With HSE06 hybrid DFT, we obtain for an As-on-Ge substitution in SrMg6Ge2 in No. 123 (1 of 8 replaced) a ΔE_sub of -0.76 eV. With HSE12s, we obtain for Zn substituting for Cu in Hf3Cu in P4/mmm (1 in 8) a DOS near EF (about ±0.4 eV) of 0.762 states/eV per atom. With r2SCAN meta-GGA, we obtain for CdAt3 in No. 5 a length of lattice vector a of 13.24 Å, a b lattice parameter of 7.097 Å and a cell length c of 9.464 Å. With DFT-LDA, we obtain for the (100) facet of LaPdNiSb2 in No. 129 (6.8 Å thin film) (remark: doubtful) a DOS near EF (about ±0.2 eV) of 0.576 states/eV per atom. Calculations on TbAl2Si2 in No. 164 with SevenNet-l3i5 (machine-learned potential) yield a formation energy per atom of -0.40 eV/atom. Calculations on Co5GeSi4 in P4/m with PET-OMat-S (machine-learned potential) yield a minimum optical phonon frequency ω_min at the Γ point (imaginary modes negative) of 60.70 cm⁻¹. With vdW-DF3-opt2, we obtain for the (11-20) facet of BaPtZnIn in No. 160 (4.5 Å thin film) a work function Φ of 3.03 eV. Calculations on the (010) facet of Ti2W in No. 11 (4.5 Å thin film) with HSE06 hybrid DFT yield a DOS near EF (about ±0.2 eV) of 1.042 states/eV per atom.